DFT results

r²SCAN predicts that Ge on Si's site next to Pt on Si's site in diamond cubic Si [Fd-3m] (net spin 0 μB at charge +2 and 1 μB at charge +1) (remark: the pair isn't bound at some charges; one charge would lose its carrier to a band; such energies were too low in their lab check) has a vertical emission energy if radiative (electron capture at charge +2) of 0.77 eV.
DD-r2SCAN predicts that N on O's site in HfZrO4 [Pc] (on the O site with 2 Hf + 1 Zr neighbours at a mean 2.11 Å, net spin 1 μB at charge +2 and 0 μB at charge +1, in a metastable form at charge +1) (remark: the host also self-traps holes; such values missed their lab check) has a vertical emission energy if radiative (hole capture at charge +1) of 1.27 eV and a vertical photoionization energy (hole release from charge +2) of 3.82 eV.